First-principles data

crystal; symmetry; case; theory; r2SCAN ω_min over optical modes at Γ and cell-doubling modes [cm^-1]
CsIrS2; P63/mmc; -; r2SCAN; 24
NaCuSe; P4/nmm; element: Cu; r2SCAN; 20
KSrAs; P63/mmc; element: Sr; r2SCAN; 20